Calculations on the (110) face of MnK2H6 (Fm-3m, #225) (5.7 Å slab) with hybrid DFT (HSE06) yield a magnetic moment of 0.33 μB per atom.

With DFT (r2SCAN), we obtain for a (001) thin film of Ni-Al compound Ni<sub>4</sub>Al (about 7 Å thick, with Ga for the outermost Al) (remark: doubtful: the cells may be in different spin or electronic states, so their differences needn't come from the stated change) a magnetic moment of 0.37 μB per atom.

With TM, we obtain for Cs<sub>2</sub>CuMnI<sub>3</sub>Cl<sub>3</sub> (Fmm2, no. 42) a magnetic moment of 0.40 μB per atom.

With DFT (PBEsol), we obtain for BaGdO2 (R-3m) a magnetic moment of 1.71 μB per atom.

Calculations on the (100) surface of CaMnOS (Cmc21) (5.6 Å film) with DFT (r2SCAN) (remark: not the ground state) yield a magnetic moment of 1.25 μB per atom.

With TM, we obtain for CmCdO<sub>2</sub> (P4/mmm, no. 123) a magnetic moment of 1.74 μB per atom.

With r2SCAN+rVV10, we obtain for the (11-20) surface of La2CoAlO6 (R-3) (5.4 Å film) a magnetic moment of 0.40 μB per atom.

With DFT (r2SCAN), we obtain for the (10-10) surface of Fe6Ge2P (P-62m) (5.5 Å film) a magnetic moment of 1.67 μB per atom.

Calculations on the (1 0 0) surface plane of Ba-Mn-Bi compound BaMn<sub>2</sub>Bi<sub>2</sub> (I4/mmm, no. 139) (9.1 Å film) with DFT (r2SCAN) (remark: not the ground state) yield a magnetic moment of 1.73 μB per atom.

With r2SCAN-L, we obtain for the Er-Au compound ErAu<sub>4</sub> (I4/m, no. 87) a magnetic moment of 0.55 μB per atom.

Calculations on the Mn-Ni-Pd-Cu compound Mn<sub>4</sub>Ni<sub>5</sub>PdCu<sub>2</sub> (I4mm, no. 107) with DFT (r2SCAN) yield a magnetic moment of 1.58 μB per atom.

With DFT (r2SCAN), we obtain for the Tm-Au compound TmAu<sub>2</sub> (I4/mmm, no. 139) a magnetic moment of 0.53 μB per atom.